- rutile germanium oxide, As<sub>Ge</sub>-H<sub>i</sub>, charge 0, C1 symmetry, local vibrational mode: the highest of 2, mainly a stretch of O-H: r2SCAN fraction of the mode's kinetic energy localized on the defect's H atom 0.94, squared amplitude of the normalised mass-weighted eigenvector on one O atom at a distance of 0.98 Å from the defect H 0.06, angle between the c axis and the displacement of the defect H atom 86 deg
- pristine (101) facet of anatase TiO<sub>2</sub>, B atom (bonded to 3 F, and to O of the surface) of intact adsorbed BF3, coverage = 0.86/nm2: r²SCAN on r²SCAN+rVV10 geometries B Bader charge (ground state) 2.46 e, final-state Bader charge of B, including the core-hole charge 2.31 e, Bader electrons gained by the adsorbate upon core-hole creation (overestimates the charge transfer) 0.45
- cubic OsAl (space group No. 221), I<sub>i</sub> migration, at the energy minimum I displaces one Al atom and sits on its lattice site: r²SCAN+rVV10 + harmonic transition-state theory on rescaled r²SCAN geometries and vibrations (remark: not checked against measurements; the lowest interstitial has a host atom off its site, which may take a high barrier to reach; the small cell strains the interstitial, raising its energy; the small cell strains the saddle, raising its energy; one saddle of the network is mostly a move of host atoms, with an assumed prefactor; most of the impurity would be trapped at vacancies, so a measured diffusivity would be lower; reaching this path from the most stable site may cost more) log10 of the diffusion coefficient in m²/s at 100 °C -24.2, log10 of the diffusion coefficient in m²/s at 400 °C -16.8, log10 of the diffusion coefficient in m²/s at 800 °C -13.3, diffusion activation energy Q (from the slope of the Arrhenius plot at 400 °C) 1.24 eV, log₁₀[D₀/(m² s⁻¹)] at 400 °C -7.5
- gas-phase reaction ZrCl3(OiPr) → ZrHCl3 + Me2CO: transition-state theory on ωB97M(2)//PBE0-D3(BJ) (remark: not checked against measurements; the saddle lies below the separated products; a structure keeps a stray imaginary mode) log10[k∞(400 °C)/s⁻¹] -1.8
- pristine (0001) facet of β-phase Si<sub>3</sub>N<sub>4</sub>, F atom (bonded to Si of the surface; F-surface Si 1.57 Å) of the adsorbed product of the step WF5* → WF4* + F* (earlier: WF6 dissociates at its bond to F), coverage = 0.67/nm2: HSE06 ΔSCF on r²SCAN+rVV10 geometries (remark: not checked against measurements; the surface is metastable, as it has a lower form; the product may have lower forms) E<sub>B</sub>(F 1s) − E<sub>B</sub>(F 1s, F bonded to W in WF<sub>6</sub> gas) -2.72 eV
- Al(C<sub>2</sub>H<sub>5</sub>)<sub>2</sub>F adsorbate on Ni<sub>2</sub>Al<sub>3</sub>(10-11), Al-terminated: r²SCAN+rVV10//rev-vdW-DF2 (remark: the same calculation in rev-vdW-DF2 missed its lab check on binding energies) free energy of adsorption with harmonic vibrational contributions at 200 °C and 10 Pa -0.69 eV, free energy of adsorption with harmonic vibrational contributions at 300 °C and 10 Pa -0.42 eV, free energy of adsorption with harmonic vibrational contributions at 400 °C and 10 Pa -0.14 eV
- hexagonal La2O3 (space group P-3m1), Si on La's site next to Y on La's site, charge 0, spin 1/2, about Cs symmetry, nucleus: O with 1 Y at 2.19 Å and 3 La at 2.35 to 2.43 Å, 2.19 Å from the atom with the most spin, mean of 2 alike: DD-PBE0 on HSE06 geometries (remark: this charge is never the stable one) ¹⁷O A<sub>iso</sub> -4.25 MHz, A<sub>dip</sub>(¹⁷O) (A∥ = A<sub>iso</sub> + 2A_dip) -4.75 MHz, ¹⁷O quadrupolar coupling constant C<sub>Q</sub> 0.83 MHz, ∫(ρ↑ − ρ↓) dV over the atom's Voronoi cell 0.077 electrons
- indium zinc oxide (amorphous, 1 In per 2 Zn), Zn atom (bonded to 5 O; 2.45 Å from the defect) at interstitial H (charge +1; as a hydroxyl; nearest metals Zn at 2.4 Å, Zn at 2.5 Å, Zn at 2.6 Å, In at 2.7 Å and Zn at 3.0 Å): LAK on r²SCAN geometries (remark: such values missed their lab check; a learned potential made the glass) QCC C_Q for Zn-67 17.3 MHz
- ferroelectric lithium metatantalate (space group No. 161), Pt<sub>Ta</sub>: HSE06 (remark: spin-orbit coupling matters here, and is left out; less sure for a partly filled d or f shell; a charge may not be stable; the host's gap is unsure) charge-state transition level (2-/-) referenced to the VBM 4.22 eV, charge-state transition level (2-/-) under the CBM 1.21 eV, charge-state transition level (3-/2-) referenced to the VBM 4.42 eV, charge-state transition level (3-/2-) under the CBM 1.01 eV
- the aqueous cleavage of the Si-N bond of Si(NHSiH3)2(NH2)-NHSiH3 (a cluster model of silicon nitride) by H2PO4⁻, 3 further explicit waters, etchant at 1 mol/L, associative path: ωB97M-V/C-PCM//B3LYP-D4 (remark: this method missed its lab check; the change with temperature is unreliable; ωB97M-V's Si-N barriers are far below those from measured etch rates) common logarithm of the transition-state theory (TST) rate per bond per second in 1 molar etchant at 80 °C 3.6, common logarithm of the transition-state theory (TST) rate per bond per second in 1 molar etchant at 160 °C 3.3
- H-passivated Si(111), reaction GeH3SiH3(g) + H* → GeH3* + SiH4(g) (exchange with a surface group; the molecule's Ge atom gives one of its own H atoms to the leaving group, and takes the surface's) at a surface Si atom, cell area 1.15 nm²: HSE06-D3(BJ)//r²SCAN+rVV10 with a ωB97M-V cluster correction (remark: not checked against measurements) barrier height ΔE‡ referenced to the adsorbed reactant state 1.55 eV, ΔE‡ relative to separated reactants 1.24 eV, reverse energy barrier from the product state before desorption 1.86 eV, overall ΔE‡ including the desorption step (greatest rise from any state to any that follows it) 1.55 eV
- first-order saddle point on the gas-phase protolysis pathway from InCl<sub>2</sub>I + HI to InClI<sub>2</sub> + HCl, reaction path with 2S+1 = 1: ωB97X-D3(BJ) breaking indium–chlorine bond distance 2.45 Å, MBO of the breaking In–Cl bond 0.67, breaking hydrogen–iodine bond distance 1.78 Å, MBO of the breaking H–I bond 0.63, length of the forming In–I bond 2.82 Å, In–I Mayer bond order (forming bond) 0.58